First-principles data

Q: What does GGA-PBEsol give for CdPbAs$_2$ (P-4m2, tetragonal)?
A: The bulk modulus is 50 GPa.

Q: What does PET-OMat-S (machine-learned potential) give for Ru$_2$Rh$_4$In$_5$Ga (I4mm, tetragonal)?
A: The bulk modulus is 153 GPa.

Q: What does PET-OMat-S (machine-learned potential) give for SrNiCu2 (R3m)?
A: The bulk modulus is 60 GPa.

Task: estimate the HSE06 hybrid DFT result for SrZn2AlSi (Imm2).
Answer: bulk modulus 62 GPa

Task: estimate the r2SCAN meta-GGA result for FeAs2 (Pnnm) (at 8 GPa).
Answer: bulk modulus 188 GPa

Task: estimate the GGA-PBEsol result for LaAgSeS (P3m1, trigonal).
Answer: bulk modulus 60 GPa

Q: What does MACE-MPA-0 (machine-learned potential) give for Mg$_2$ZnCdS$_4$ (I-4, tetragonal)?
A: The bulk modulus is 58 GPa.

Q: What does HSE06 hybrid DFT give for YSc$_2$S$_3$ (P-3m1, trigonal)?
A: The bulk modulus is 106 GPa.